Formula	Space group	Case	Functional	Remark	Result
AlB2P2As	C2	(100) surface, 10.3 Å film	vdW-DF3-opt1	-	conduction band minimum below the vacuum level 4.44 eV
Ga7NiSb8	Fmm2	close pair	r2SCAN+rVV10	doubtful	defect–defect interaction energy (negative if attractive) 0.015 eV
Ga2YZn2	I4/mmm	La_Y defect, doped with 11.1% lanthanum	GGA-PBEsol	doubtful: differences from other cells or methods may come from unequal k-meshes, smearings or other settings	density of electronic states g(E) within roughly 0.4 eV on either side of the Fermi level 0.270 states/eV per atom
(10-11)-oriented Au3TiZn3 surface	R-3	film thickness 11.0 Å	HSE06	-	density of electronic states g(E) within roughly 0.2 eV on either side of the Fermi level 0.290 states/eV per atom; spin polarisation in the vicinity of the Fermi level -5.94 %; maximum site-projected spin moment 0.770 μB